compound, symmetry, system, functional, remark, result
tetragonal AlPt₂W, P4/mmm, -, r2SCAN, -, density of states within about 0.2 eV of the Fermi energy 0.646 states/eV per atom; Fermi-surface average of vF 4.483 10⁵ m/s; shear modulus (VRH average) 100.4 GPa; Young's modulus (Voigt–Reuss–Hill average) 266.8 GPa; c11 485.6 GPa; c12 92.34 GPa
cubic InPdZr₆, Pm-3, -, vdW-DF-cx, -, density of states within about 0.2 eV of the Fermi energy 1.157 states/eV per atom
cubic In₂NZn₆, Fm-3m, -, AM05, "doubtful: the k-mesh, or the interpolation on it, may be too coarse", density of states within about 0.2 eV of the Fermi energy 0.232 states/eV per atom
La2CoSi, R3m, -, AM05, -, density of states within about 0.2 eV of the Fermi energy 1.050 states/eV per atom; Fermi-surface average of vF 2.187 10⁵ m/s
tetragonal Co₂LiP₂, I4/mmm, -, vdW-DF3-opt2, -, density of states within about 0.2 eV of the Fermi energy 0.558 states/eV per atom
tetragonal CsKPb₂Tl₂, P4mm, -, PBEsol, doubtful, density of states within about 0.2 eV of the Fermi energy 0.337 states/eV per atom
tetragonal Cu₂InRh₃, P4/mmm, keeping the Rh₃Zn₂In lattice, PBEsol, -, density of states within about 0.2 eV of the Fermi energy 1.189 states/eV per atom; DOS spin polarization near EF -23.46 %; maximum site-projected spin moment 0.669 μB; orientationally averaged unscreened plasma frequency 4.809 eV; basal-plane Drude plasma energy ħω_p 4.950 eV; c-axis Drude plasma frequency 4.514 eV
hexagonal AsCuZn, P6₃mc, +0.8% isotropic strain within the (11-20) plane, LDA, -, density of states within about 0.2 eV of the Fermi energy 0.114 states/eV per atom; energy relative to the unstrained structure 0.771 meV atom⁻¹; half-trace of the in-plane stress tensor (compression negative) 0.884 GPa
cubic F₆RbTc, Fm-3m, -, WC, "doubtful: the average over energy may be far from the value at the Fermi level itself, and can even change the other way", density of states within about 0.2 eV of the Fermi energy 2.085 states/eV per atom
ScTiAg2, Pmma, on the lattice of ScTiPt2, HSE06, -, density of states within about 0.2 eV of the Fermi energy 0.538 states/eV per atom
Cu2SbTe, P-6m2, -, PBEsol, -, density of states within about 0.2 eV of the Fermi energy 0.448 states/eV per atom; orientationally averaged unscreened plasma frequency 7.500 eV; basal-plane Drude plasma energy ħω_p 7.186 eV; c-axis Drude plasma frequency 8.091 eV; directionally averaged resistivity–mean free path product 9.000 10⁻¹⁶ Ω m²; ρλ figure of merit for basal-plane transport 9.688 10⁻¹⁶ Ω m²
cubic InMo₃, Pm-3n, -, LDA, -, density of states within about 0.2 eV of the Fermi energy 0.513 states/eV per atom
orthorhombic C₄Mo₂TiW, Pmm2, -, SCAN+rVV10, -, density of states within about 0.2 eV of the Fermi energy 0.492 states/eV per atom
NiAlGe, F-43m, at 4 GPa, N12, -, density of states within about 0.2 eV of the Fermi energy 0.315 states/eV per atom; Fermi-surface average of vF 9.569 10⁵ m/s
hexagonal Al, P6/mmm, -, N12-SX, -, density of states within about 0.2 eV of the Fermi energy 0.389 states/eV per atom; Fermi-surface average of vF 14.49 10⁵ m/s
tetragonal AgInZr₂, P4/mmm, -, HISS, -, density of states within about 0.2 eV of the Fermi energy 0.723 states/eV per atom; Fermi-surface average of vF 3.726 10⁵ m/s
rhombohedral Ca₂CuZn₃, R-3m, -, vdW-DF-C09, -, density of states within about 0.2 eV of the Fermi energy 0.531 states/eV per atom
La3Rh2In3, P-62m, -, TM, -, density of states within about 0.2 eV of the Fermi energy 0.711 states/eV per atom
Zr2C, P-3m1, -, r2SCAN, -, density of states within about 0.2 eV of the Fermi energy 0.606 states/eV per atom; Fermi-surface average of vF 3.271 10⁵ m/s
trigonal MoS₅TeV₂, P3m1, keeping the W₂MoS₅Te lattice, N12, -, density of states within about 0.2 eV of the Fermi energy 0.510 states/eV per atom; DOS spin polarization near EF -38.83 %; maximum site-projected spin moment 0.680 μB
Ga2AlN2P, P3m1, -, HSEsol, -, density of states within about 0.2 eV of the Fermi energy 0.044 states/eV per atom
SrLaIr4, F-43m, -, PBEsol+SOC, -, density of states within about 0.2 eV of the Fermi energy 0.956 states/eV per atom
HfZnIn, P63/mmc, -, WC, -, density of states within about 0.2 eV of the Fermi energy 0.377 states/eV per atom
tetragonal CMgSbSc₂, P4/mmm, -, HSE06, -, density of states within about 0.2 eV of the Fermi energy 0.324 states/eV per atom; shear modulus (VRH average) 77.85 GPa; Young's modulus (Voigt–Reuss–Hill average) 185.3 GPa; c11 215.9 GPa; c12 47.44 GPa; c13 46.83 GPa